Computed values

[DFT (PBEsol)] VFe2Pd6 in Fmmm (remark: doubtful): formation energy = -0.2 eV per atom
[hybrid DFT (HSE06)] V2ZrN in Cmmm, no. 65 (remark: doubtful: it includes the strain energy of another functional's geometry): formation energy = -0.8 eV per atom
[DFT (PBEsol)] Zn2Pb5Se2Te5 in R3m, no. 160: formation energy = -0.3 eV per atom
[AM05] PtCe in Pm-3m, no. 221 (remark: doubtful: it includes the strain energy of another functional's geometry): formation energy = -0.8 eV per atom [experiment: PtCe (Cmcm): formation enthalpy -207.6 kJ/mol, or -1.076 eV/atom (298 K, high temperature calorimetry)]
[DFT (PBEsol)] Hf6SiAs2 in P3, no. 143: formation energy = -0.8 eV per atom
[rSCAN] AlHg2AuS4 in I-42m, no. 121 (remark: doubtful: it includes the strain energy of another functional's geometry): formation energy = -0.5 eV per atom
[DFT (r2SCAN)] PtZrSi in Pnma, no. 62: formation energy = -1.2 eV per atom
[DFT (r2SCAN)] Gd2NBi in P4/nmm, no. 129: formation energy = -1.4 eV per atom